First-principles data

We ran r2SCAN meta-GGA on Zr2NiAs2 (space group P63/mmc) and found that its room-temperature resistivity is 41.3 μΩ cm.